Q: What does LAK on r2SCAN geometries give for cubic SrTiO3 (Pm-3m) with La on 6.25% of the Sr sites (1.0×10²¹ cm⁻³) (periodic array of neutral dopants, at the undoped r2SCAN lattice, no spin-orbit coupling) (remark: the same calculation in HSE06 missed its lab check; forms that distort the whole host were lower)?
A: The calculated Δ(EC − EV) on doping for the host-like band edges is 0.117 eV.

Task: estimate the r2SCAN+rVV10 result for a free-standing (101) film of 8 cation layers cut from polar orthorhombic (Pca21) ZrO2 (polar axis c, with 1 × (O replaced by NH) on each face per 37 Å² cell) (remark: not checked against measurements; includes the effect of the field from its faces' net charge; the bare film is only metastable; it may have no barrier to the lower form; only metastable).
Answer: substitution energy relative to the clean slab, per O replaced by NH, with NH3 as reactant and H2O as by-product (negative if exothermic) 0.951 eV

Q: What does r2SCAN+rVV10 on rev-vdW-DF2 geometries give for an ordered monolayer of the thiol C10H5F17S (R-SH → RS* + ½ H2, R = 1H,1H,2H,2H-perfluorodecyl) on clean Al(111) single-crystal surface (2.42 molecules/nm², 1 per cell) (remark: this kind of calculation missed its lab check; such changes were mostly too negative; a thicker slab binds a little more weakly)?
A: The ΔWF upon coating is 0.09 eV.

Q: What does r2SCAN + T-matrix and Boltzmann transport give for a vacancy on N's site in wurtzite InN (P63mc) (charge +1, no free-carrier scattering, 1e20 defects/cm³, averaged over directions) (remark: this method missed its lab check on dopants that give free carriers; the defect's scattering is probably a little low; a lower structure may have been missed; this charge state may not be the stable one)?
A: The phonon thermal conductivity kph at 300 K for a Casimir length of 20 nm is 9.17 W/(m·K), the phonon thermal conductivity kph at 300 K for a Casimir length of 100 nm is 17.0 W/(m·K) and the phonon thermal conductivity kph at 300 K for a Casimir length of 1000 nm is 25.7 W/(m·K).

Q: What does DFT (r2SCAN) give for an In atom (bonded to 5 O; 3.31 Å from the defect) at interstitial H (charge -1; as H on metal; nearest metals In at 1.9 Å, In at 2.0 Å, In at 2.9 Å, In at 3.3 Å and In at 3.4 Å) in In2O3 with an amorphous structure (remark: such values missed their lab check, which had only other elements; a learned potential made the glass; the structure isn't a minimum in HSE06; usually not the lowest form at this charge)?
A: The C_Q (e²qQ/h) of ¹¹⁵In is -164 MHz and the quadrupole asymmetry parameter η is 0.56.

Q: What does HSE06-D3(BJ)//r2SCAN+rVV10 with a ωB97M-V cluster correction give for the etch step (*N)2(*NH)SiCl + HF(g) + H2O(g) → (*N)2(*NH)SiF + HCl(g) + H2O(g) (HF replacing Cl, with H2O as the proton's relay) on (0001) surface of β-Si3N4 terminated by Cl (6.0 nm⁻²) and NH (6.0 nm⁻²) (1.50 nm² supercell) (remark: not checked against measurements)?
A: The co-adsorption energy of the two reactant molecules (negative if bound) is -0.60 eV, the ΣE(isolated products) − ΣE(isolated reactants) is -0.53 eV, the ΔE_rxn from isolated reactants to adsorbed products (before desorption) is -1.15 eV and the E_des (both gaseous products together) is 0.62 eV.

Task: estimate the transition-state theory on r2SCAN+rVV10 result for the reaction Ta-O + H2S → Ta-SH + H-O of one molecule with one Ta-O bond in amorphous-phase Ta2O5 (single 1.84 Å bond picked for low TS energy, attacked Ta 6-fold coordinated by O, leaving O 2-fold coordinated by Ta, bond angle at that O 141°) (remark: not checked against measurements; a learned potential made the glass; other bonds change too; includes the molecule's move from another atom, where it may react more easily; the attacked bond doesn't fully break; a higher saddle may lie on the way; no tunnelling or back reaction).
Answer: log10(A/s⁻¹) at 25 °C (ZPE term included in A) 12.3, log10(A/s⁻¹) at 400 °C (ZPE term included in A) 12.5 and log10(A/s⁻¹) at 900 °C (ZPE term included in A) 12.6

Q: What does optB88-vdW//rev-vdW-DF2 give for the reaction MoCp2Cl2* → Mo(cyclo[CCHCHCHCH])CpCl2* + H* on Mo(110) precovered with 11.4 O per nm² (1.75 nm² surface supercell) (remark: the same calculation in rev-vdW-DF2 missed its lab check on clean surfaces' barriers; the layer has a lower arrangement that the search missed; the layer rearranges into a higher form than its reference, and a lower one may exist; any barrier to entering the layer is left out)?
A: The transition-state energy referenced to the vapor-phase reactant is -1.31 eV.

Task: estimate the HISS result for an O vacancy with added Cl near the Si4O5N2/Si(001) interface (0.3 Å deep in a-Si4O5N2, measured from interface 1) (remark: one site in one model; the passivant doesn't stay bonded at the defect; its depth differs with its charge; not checked against measurements).
Answer: BE relative to gas-phase atomic Cl (EC − EF = 0 in Si, positive = favorable binding) 2.28 eV

Q: What does harmonic transition-state theory on RPBE//rev-vdW-DF2 give for the reaction Ni(CH2CHCH2)2* → Ni(CH2CHCH2)(CH2CHCH)* + H* on Ni-terminated δ-Ni2Si(100) (axes b < a < c) precovered with 4.8 I per nm² (1.05 nm² surface supercell) (remark: may be too fast, as any rise to the separated fragments isn't counted)?
A: The log10 of the reactive sticking probability at 300 °C, assuming no blocking by the layer is -26.7.

Q: What does DFT (r2SCAN) give for the F_O–N_O pair in zircon-type ZrSiO4 (net charge 0 e) (remark: such values missed their lab check; the frozen core may make Si's shifts 10 to 20% too large)?
A: The Si 2p binding energy shift relative to defect-free bulk in the initial-state approximation (single atom 1.1 Å from the defect centre) is 0.08 eV and the Si 2p binding energy shift relative to defect-free bulk in the initial-state approximation (single atom 4.7 Å from the defect centre) is 0.12 eV.

Q: What does transition-state theory on RPBE-D3(0) on r2SCAN+rVV10 geometries give for a single H atom on a pristine freestanding 1H-MoS2 monolayer (remark: not checked against measurements; the atom probably desorbs more easily than it passes; rough, by a factor of ten or more; no tunnelling)?
A: The base-10 logarithm of the through-sheet barrier-crossing rate in s⁻¹ (from the landing position, 25 °C) is -2.2 and the base-10 logarithm of the through-sheet barrier-crossing rate in s⁻¹ (from the landing position, 400 °C) is 6.3.